Calculated properties

Crystal	Method	Computed offset of the absorption edge above E_g [eV]	Birefringence value (Δn) at λ = 589 nm	RI at 589 nm	measured
willemite-type Zn2GeO4	an independent-particle absorption spectrum (r2SCAN, shifted to HSE06's gap)	0.07	0.024	1.77	refractive index 1.769 (hexagonal, at 589 nm, in the basal plane)